Simulation summary

[transition-state theory on r2SCAN+rVV10] isolated Cu adatom on Al(111) with 25% Si in the top layer (remark: not checked against measurements; the adatom is metastable, as it's lower once it enters or rearranges the surface; it's partly embedded in the top layer; the added element's arrangement is assumed; the prefactor is assumed, and may be tenfold off; only a scale, as the barrier is under 3 kT): k_ex per path, adatom ↔ surface atom (T = 400 °C) = 3.1e+11 s⁻¹
[transition-state theory on RPBE with PBEsol's prefactor] isolated Mo adatom on Cu(100) with 25% Cr in the top layer (remark: not checked against measurements; the program warned about an electronic state; functionals disagree on its spin; the added element's arrangement is assumed; the prefactor is assumed, and may be tenfold off): k_ex per path, adatom ↔ surface atom (T = 25 °C) = 3600 s⁻¹, k_ex per path, adatom ↔ surface atom (T = 100 °C) = 280000 s⁻¹, k_ex per path, adatom ↔ surface atom (T = 250 °C) = 4.1e+07 s⁻¹, k_ex per path, adatom ↔ surface atom (T = 400 °C) = 6.4e+08 s⁻¹